First-principles data

Calculations on a Ga atom (in C2H6Ga; bonded to 2 C, and to 2 O of the surface) of the adsorbed product of the step O-H* + GaMe3 → O-GaMe2* + CH4 on hydroxylated α-Al<sub>2</sub>O<sub>3</sub>(0001) surface with 15.3 bridging OH groups per nm² (coverage 0.73 per nm²) with r²SCAN ΔSCF on r²SCAN+rVV10 geometries (remark: not checked against measurements; the product may have lower forms) yield a ΔE<sub>B</sub>(Ga 2p3/2) with Ga bonded to 3 C in gas-phase GaMe3 as zero of -2.20 eV and a ΔE<sub>IS</sub>(Ga 2p3/2) relative to Ga bonded to 3 C in gaseous GaMe3 of -1.43 eV.
With HSE06 + a hydrogenic model with r²SCAN's band mass, we obtain for Y on Mg's site in MgZnSe2 [P-4m2] (an ordered alloy) (remark: the host's gap may be too narrow; this method missed its lab check) a (1+/0) donor level above the valence band of 2.90 eV and a (1+/0) donor level below the conduction band of 0.04 eV.
Calculations on the oxygen-zirconium pair (O<sub>i</sub>–Zr<sub>Hf</sub>) in ferroelectric orthorhombic hafnium oxide (charge +1, spin 1/2, about C1 symmetry, nucleus: O with 2 Hf at 2.04 to 2.15 Å and 1 Zr at 2.18 Å, 2.44 Å from the atom with the most spin) with DD-PBE0 on HSE06 geometries (remark: this charge is never the stable one; the electron may be partly the host's own) yield a ¹⁷O isotropic hyperfine coupling constant of -4.87 MHz, a ¹⁷O anisotropic hfi parameter (A∥ − a)/2 of -8.07 MHz, a nuclear quadrupole coupling constant of ¹⁷O of 1.33 MHz and a net spin within the atom's Voronoi cell of 0.046 electrons.
Calculations on the etch step (*N)2(*NH)SiBr + HF(g) → (*N)2(*NH)SiF + HBr(g) (HF replacing Br) on β-Si3N4(0001) with 6.0 NH2 and 6.0 NH per nm² (1.50 nm² cell) with r²SCAN+rVV10 (remark: not checked against measurements) yield an energy change on adsorption of the intact reactant (negative if bound) of -0.82 eV.
Calculations on the reaction W(CO)6(g) + 6 NH3(g) → W(s) + 6 HCN(g) + 6 H2O(g) with r²SCAN+rVV10//rev-vdW-DF2 (remark: this method missed its lab check, putting depositions too far uphill) yield a reaction energy without zero-point or thermal corrections of 8.18 eV, a reaction free energy at 200 °C with each gas at 1 bar of 4.13 eV, a reaction free energy at 300 °C with each gas at 1 bar of 3.39 eV and a reaction free energy at 400 °C with each gas at 1 bar of 2.65 eV.
Calculations on polar orthorhombic (Pca21) HfO2 with Ca on 6.25% of the cation sites and Ta on 12.5% of the cation sites (stress-free, one quasi-random Hf26Ta4Ca2O64 cell) with LDA (remark: not checked against measurements) yield an a of 5.179 Å, a lattice parameter b of 4.974 Å and a lattice parameter c of 5.016 Å.
With ωB97M-V/SMD//B3LYP-D4 with no outer waters and a literature proton hydration energy, we obtain for the aqueous half-reaction [Ru(NH3)2(H2O)4]⁴⁺ + e⁻ ⇌ [Ru(NH3)2(H2O)4]³⁺ (remark: this method missed its lab check; the method's mean absolute error on like measurements is 0.49 V) a standard electrode potential relative to the standard hydrogen electrode (SHE) of 3.06 V.
Calculations on interstitial O in NiSi [Pnma] (another low site, O next to 2 Si and 1 Ni, 1.32 Å from the nearest ideal Si site) with RPBE on rescaled r²SCAN geometries (remark: not checked against measurements) yield a relative energy E<sub>rel</sub> with respect to the site most favoured by r2SCAN (O with 1 Si and 3 Ni neighbours, no zero-point correction) of 0.04 eV.
Calculations on beryllium diffusion by exchange with a vacancy in cobalt disilicide (CoSi<sub>2</sub>) [No. 225] (on Si's site, paired with a vacancy of Si) with PBEsol on r²SCAN geometries (remark: not checked against measurements) yield a binding energy of the solute–vacancy pair (positive values mean binding) of 0.04 eV.
With r²SCAN+rVV10//rev-vdW-DF2, we obtain for Al(CH3CH(CH2)CH3)3 adsorbed on Al-terminated θ-CuAl2(001) precovered with 1.6 hfac per nm² (1.83 nm² cell, hfac: hexafluoroacetylacetonate) (remark: the same calculation in rev-vdW-DF2 missed its lab check on clean surfaces; the surface itself rearranges; it may split as it lands; an adsorbed state may be short-lived; it binds differently on the clean surface) a ΔE<sub>ads</sub> relative to the clean surface (positive = weaker adsorption) of 0.41 eV.
With PBE0-D3(BJ)/SMD//B3LYP-D4, we obtain for the oxidation of the Si–Ge bond in the SiGe cluster model Si(GeH<sub>3</sub>)<sub>3</sub>-GeH<sub>3</sub> by H<sub>2</sub>SO<sub>5</sub> in aqueous solution (3 further explicit waters, etchant at 1 mol/L, its parts already together, one-step oxidation) (remark: this method missed its lab check; ωB97M-V's barriers for Ge and SiGe are far above those from measured etch rates) a Gibbs energy of activation at 25 °C taken as the largest increase from the reactants or any preceding minimum of 118.9 kJ/mol and a base-10 logarithm of the per-bond Eyring rate in s⁻¹ at 25 °C and a pre-associated etchant concentration of 1 mol L⁻¹ of -8.0.
Calculations on an O atom (bonded to 1 Ga and 3 Zn; 3.01 Å from the defect) at an O vacancy with one H 2.3 Å away (charge -1; as H on metal; the missing O was bonded to 1 Ga and 3 Zn; the metals nearest to the vacant site are Zn at 1.3 Å, Ga at 1.5 Å, Zn at 2.0 Å, Zn at 2.4 Å and Zn at 3.5 Å) in amorphous Ga-Zn oxide (Ga:Zn = 1:5) with LAK on r²SCAN geometries (remark: such values missed their lab check; a learned potential made the glass; metals trap two of the electrons, and in HSE06 such forms are almost never as stable as charge +1) yield a ¹⁷O quadrupolar coupling constant C_Q of 2.32 MHz.